Computed values

* 4H-SiC, pair made of beryllium on the silicon site and beryllium on the silicon site, 4H polytype, q = -1, S = 1/2, Si(h)–Si(h) sites, near-C1 symmetry: DFT-HSE06 spin population summed over all Be atoms 0.07 electrons, spin population summed over all C atoms 0.89 electrons, spin population summed over all Si atoms 0.04 electrons